First-principles data

| compound | system | theory | remark | result |
|---|---|---|---|---|
| (101) surface of α-cristobalite SiO2 with a single-silanol density of 4.9 nm⁻² | etch step H(g) → H (on the site's own Si), with the surface's Si-C parted (the first reaction of H• near the Si-O back bond of (*CH2)2(*O)SiF; CH2 in place of two of the site's O neighbours), 1.63 nm² cell | r2SCAN+rVV10 | this method missed its lab check on barriers; another bond may react more easily; semilocal DFT tends to lower or remove radicals' barriers | activation barrier (from the adsorbed state) 0.67 eV; transition-state energy (relative to the separated reactants) 0.57 eV; reverse barrier 0.54 eV |
| Ge(110) with a single fluorine atom chemisorbed on each first-layer germanium atom | etch step (*Ge)(*GeF)GeF2 + HF(g) → (*Ge)GeF3 + *GeHF (HF breaking the Ge-Ge chain bond; once the site has reacted with 1 F2), 1.36 nm² cell | rev-vdW-DF2//r2SCAN+rVV10 | r2SCAN+rVV10 missed its lab check on barriers | activation barrier (from the adsorbed state) 1.13 eV; transition-state energy (relative to the separated reactants) 0.75 eV; reverse barrier 1.02 eV |
| Si(110) with a single hydrogen atom chemisorbed on each first-layer silicon atom | etch step (*Si)(*SiH)2Si(OCH3) + H2O(g) → (*Si)(*SiH)Si(OCH3)(OH) + *SiH2 (H2O breaking the Si-Si chain bond), 1.25 nm² cell | HSE06-D3(BJ)//r2SCAN+rVV10 with a ωB97M-V cluster correction | r2SCAN+rVV10 missed its lab check on barriers | activation barrier (from the adsorbed state) 2.31 eV; transition-state energy (relative to the separated reactants) 2.13 eV; reverse barrier 1.89 eV; overall barrier (largest rise from any state to a later one) 2.31 eV |
| Si0.5Ge0.5(100)-(2×1):Cl (one Cl per dimer atom) | etch step (*Ge)2SiCl2 + Cl2(g) → (*Ge)SiCl3 + *GeCl (Cl2 breaking the Si-Ge back bond; once the site has reacted with 1 Cl2), at the Si that starts bonded to Cl at 2.03, Cl at 2.09, Ge at 2.37 and Ge at 2.43 Å, whose 2.43 Å bond breaks, 1.22 nm² cell | r2SCAN+rVV10 | this method missed its lab check on barriers; a lower path may exist; includes the strain of a crowded layer; one random arrangement of the alloy | activation barrier (from the adsorbed state) 0.51 eV; transition-state energy (relative to the separated reactants) 0.27 eV; reverse barrier 2.59 eV; overall barrier (largest rise from any state to a later one) 0.51 eV |